Q: What does r2SCAN give for an O atom (bonded to 2 In and 2 Zn; 3.64 Å from the defect) at an O vacancy holding one H (charge -1; as H on metal; the missing O was bonded to 1 In, 1 Ga and 2 Zn; nearest metals Ga at 1.9 Å, In at 2.2 Å, Zn at 2.2 Å, Zn at 2.7 Å and Zn at 3.6 Å) in amorphous InGaZnO4 (cooled at 270 K/ps) (remark: not checked against measurements; a learned potential made the glass; it may ionize in a larger cell; metals trap two of the electrons, and in HSE06 such forms are almost never as stable as charge +1; without the cell's charged background, about 0.2 eV higher per unit of positive charge; with the core hole its sign may differ)?
A: The initial-state O 1s core-level binding energy shift relative to the O average in the defect-free film is -0.23 eV and the ΔE_B(O 1s, initial state) with respect to the same site in the defect-free cell is -0.20 eV.